First-principles data

A Zn atom (bonded to 4 O; 3.54 Å from the defect) at an O vacancy (charge 0; the missing O was bonded to 1 In and 2 Ga; nearest metals Ga at 1.5 Å, In at 1.9 Å, Ga at 2.7 Å, Zn at 3.2 Å and Zn at 3.3 Å) in low-density amorphous InGaZnO₄ (4.75 g/cm³) was studied in r²SCAN (remark: not checked against measurements; a learned potential made the glass; with the core hole its sign may differ), where its Zn 1s BE shift (initial state only) vs. mean Zn BE of the defect-free film equals 0.11 eV and its Zn 1s binding energy shift in the initial-state approximation, relative to the same atom without the defect equals -0.11 eV.
Within r²SCAN, a Zn atom (bonded to 4 O; 2.51 Å from the defect) at an O vacancy holding one H (charge -1; as H on metal; the missing O was bonded to 4 Zn; nearest metals Zn at 1.5 Å, Zn at 1.7 Å, In at 2.1 Å, Zn at 2.7 Å and Zn at 3.3 Å) in amorphous mixed oxide of indium, gallium and zinc in the atomic proportions 1:1:4 (remark: not checked against measurements; a learned potential made the glass; it may ionize in a larger cell; metals trap two of the electrons, and in HSE06 such forms are almost never as stable as charge +1; without the cell's charged background, about 0.2 eV higher per unit of positive charge; with the core hole its sign may differ) is found to have a Zn 1s BE shift (initial state only) vs. mean Zn BE of the defect-free film of 0.17 eV and a Zn 1s binding energy shift in the initial-state approximation, relative to the same atom without the defect of 0.07 eV.
Within r²SCAN, a Zn atom (bonded to 6 O; to 4 O without the defect; 3.81 Å from the defect) at an O vacancy holding one H (charge +1; as H on metal; the missing O was bonded to 3 In and 1 Zn; nearest metals Zn at 1.9 Å, In at 2.2 Å, In at 2.4 Å, In at 2.6 Å and In at 3.5 Å) in amorphous mixed oxide of indium, gallium and zinc in the atomic proportions 2:1:1 (remark: not checked against measurements; a learned potential made the glass; without the cell's charged background, about 0.2 eV higher per unit of positive charge; with the core hole its sign may differ) is found to have a Zn 1s BE shift (initial state only) vs. mean Zn BE of the defect-free film of -0.10 eV and a Zn 1s binding energy shift in the initial-state approximation, relative to the same atom without the defect of -0.27 eV.
Within r²SCAN, a Zn atom (bonded to 4 O; 3.74 Å from the defect) at an O vacancy holding one H (charge +1; as H on metal; the missing O was bonded to 1 Ga and 2 Zn; nearest metals Ga at 1.8 Å, Zn at 1.9 Å, Zn at 2.3 Å, Zn at 2.6 Å and Ga at 3.3 Å) in amorphous mixed oxide of indium, gallium and zinc in the atomic proportions 1:3:6 (remark: not checked against measurements; a learned potential made the glass; without the cell's charged background, about 0.2 eV higher per unit of positive charge; with the core hole its sign may differ) is found to have a Zn 1s BE shift (initial state only) vs. mean Zn BE of the defect-free film of 0.64 eV and a Zn 1s binding energy shift in the initial-state approximation, relative to the same atom without the defect of 0.04 eV.
A Zn atom (bonded to 4 O; 3.84 Å from the defect) at interstitial H (charge +1; as a hydroxyl; nearest metals Ga at 2.5 Å, Zn at 2.6 Å, Zn at 2.6 Å, Ga at 2.7 Å and In at 2.7 Å) in amorphous mixed oxide of indium, gallium and zinc in the atomic proportions 1:1:2 was studied in r²SCAN (remark: not checked against measurements; a learned potential made the glass; without the cell's charged background, about 0.2 eV higher per unit of positive charge; with the core hole its sign may differ), where its Zn 1s BE shift (initial state only) vs. mean Zn BE of the defect-free film equals -0.04 eV and its Zn 1s binding energy shift in the initial-state approximation, relative to the same atom without the defect equals 0.00 eV.
Within r²SCAN, a Zn atom (bonded to 4 O; 3.18 Å from the defect) at interstitial H (charge -1; as a hydroxyl; nearest metals Zn at 2.2 Å, Zn at 2.4 Å, Zn at 2.4 Å, Zn at 2.4 Å and Zn at 2.4 Å) in amorphous InZnO_x (In/Zn = 1/3) (remark: not checked against measurements; a learned potential made the glass; it may ionize in a larger cell; metals trap two of the electrons, and in HSE06 such forms are almost never as stable as charge +1; without the cell's charged background, about 0.2 eV higher per unit of positive charge; with the core hole its sign may differ) is found to have a Zn 1s BE shift (initial state only) vs. mean Zn BE of the defect-free film of 0.18 eV and a Zn 1s binding energy shift in the initial-state approximation, relative to the same atom without the defect of 0.22 eV.
A Zn atom (bonded to 4 O; 2.49 Å from the defect) at interstitial H (charge +1; as a hydroxyl; nearest metals Zn at 2.2 Å, Zn at 2.4 Å, Ga at 2.4 Å, Zn at 2.5 Å and Zn at 2.5 Å) in amorphous In-Ga-Zn oxide (In:Ga:Zn = 1:3:2) was studied in r²SCAN (remark: not checked against measurements; a learned potential made the glass; without the cell's charged background, about 0.2 eV higher per unit of positive charge; with the core hole its sign may differ), where its Zn 1s BE shift (initial state only) vs. mean Zn BE of the defect-free film equals 0.29 eV and its Zn 1s binding energy shift in the initial-state approximation, relative to the same atom without the defect equals 0.17 eV.
A Zn atom (bonded to 3 O; to 4 O without the defect; 2.41 Å from the defect) at an O vacancy holding one H (charge +1; as H on metal; the missing O was bonded to 1 In, 1 Ga and 2 Zn; nearest metals Ga at 1.8 Å, Zn at 2.0 Å, Zn at 2.4 Å, In at 2.6 Å and Zn at 3.5 Å) in amorphous In-Ga-Zn oxide (In:Ga:Zn = 2:1:3) was studied in r²SCAN (remark: not checked against measurements; a learned potential made the glass; without the cell's charged background, about 0.2 eV higher per unit of positive charge; with the core hole its sign may differ), where its Zn 1s BE shift (initial state only) vs. mean Zn BE of the defect-free film equals 0.78 eV and its Zn 1s binding energy shift in the initial-state approximation, relative to the same atom without the defect equals 0.81 eV.